First-principles data

Task: estimate the PBEsol ΔSCF on r2SCAN+rVV10 geometries result for a Cl atom (bonded to Zr; accepting an H bond from O; one of 4 alike) of intact adsorbed ZrCl4 on hydroxylated (111)-oriented MgO slab with 13.1 bridged OH groups per nm² (1.09 nm⁻² coverage) (remark: not checked against measurements).
Answer: Cl 2p3/2 core-electron binding energy shift (ΔCEBE) relative to Cl bound to Zr in an isolated ZrCl4 molecule -5.24 eV

Q: What does HSE06 ΔSCF on r2SCAN+rVV10 geometries give for a Cl atom (bonded to Ta; accepting 2 H bonds from O; one of 5 alike) of intact adsorbed TaCl5 on β-Si3N4(0001) with 6.0 OH and 6.0 NH per nm² (coverage 0.67 per nm²) (remark: not checked against measurements; the surface is metastable, as it has a lower form; a bond of the surface opens)?
A: The Cl 2p3/2 binding energy shift with respect to the mean Cl bonded to Ta in the free TaCl5 molecule (5 atoms) is -1.83 eV.

Task: estimate the PBEsol ΔSCF on r2SCAN+rVV10 geometries result for a Cl atom (bonded to Sn, and to Hf of the surface) of intact adsorbed SnCl4 on amorphous HfO2 with 6.7 OH per nm² (coverage 0.84 per nm²) (remark: not checked against measurements; one small patch, and a learned potential made the glass).
Answer: Cl 2p3/2 core-electron binding energy shift (ΔCEBE) relative to Cl bound to Sn in an isolated SnCl4 molecule -3.08 eV

Task: estimate the HSE06 ΔSCF on r2SCAN+rVV10 geometries result for a Cl atom (bonded to Si; one of 5 alike) of intact adsorbed Si2Cl6 on bare TiO2 anatase (101) surface (0.86 nm⁻² coverage) (remark: not checked against measurements; at best metastable, as a reacted form is lower).
Answer: Cl 2p3/2 core-electron binding energy shift (ΔCEBE) relative to Cl bound to Si in an isolated Si2Cl6 molecule -0.56 eV